DFT results

## RhAg [P-3m1]
PBEsol results
calculated E$_{gap}$: 0.00 eV

## tetragonal LaIrAl$_5$ [No. 123]
N12-SX results
calculated E$_{gap}$: 0.00 eV

## tetragonal TiSiC$_2$ [No. 115], under uniaxial strain of +2% in the [001] direction, other dimensions fixed
HSE12s results
calculated E$_{gap}$: 0.96 eV

## hexagonal NbPdSi [No. 189]
HSE06 results
calculated E$_{gap}$: 0.00 eV